## an SnS-type monolayer of PbGeTe2 (Ge and Te above, Pb and Te below), in a form with the polar displacement turned along the zigzag axis, on the polar form's lattice
DFT-LDA results
remark: not checked against measurements
total energy with respect to the polar structure: 24.93 meV per 4-atom cell

## Janus monolayer Sn2SSe of SnS type with Sn–S in the top sublayer and Sn–Se in the bottom sublayer, paraelectric reference structure, own optimized lattice constants
DFT-LDA results
remark: not checked against measurements
total energy with respect to the polar structure: 8.10 meV per 4-atom cell

## Janus monolayer Si2SSe of SnS type with Si–S in the top sublayer and Si–Se in the bottom sublayer, polar displacement along the zigzag axis, polar-form lattice
DFT-LDA results
remark: not checked against measurements; the gap closes away from the polar form, so it's sensitive to the k-mesh; the gap closes, so it's sensitive to the k-mesh
total energy with respect to the polar structure: 173.18 meV per 4-atom cell

## Janus monolayer Si2SeTe of SnS type with Si–Se in the top sublayer and Si–Te in the bottom sublayer, polar displacement along the zigzag axis, polar-form lattice
DFT (PBEsol) results
remark: not checked against measurements; the gap closes away from the polar form, so it's sensitive to the k-mesh; the gap closes, so it's sensitive to the k-mesh
total energy with respect to the polar structure: 43.98 meV per 4-atom cell